Task: estimate the PBEsol result for Si diffusion along the coincidence interface of Cu(111) with bcc Ta(110) (matched at 14:10 surface cells, rotated by 10.2°, Ta strained by 3.1% and -2.7%) (remark: the same calculation in r2SCAN missed its lab check; an idealized interface).
Answer: Si interstitial/interstitialcy migration energy, [$\bar{1}$01] direction 0.83 eV and Si interstitial/interstitialcy migration energy, [1$\bar{2}$1] direction 0.83 eV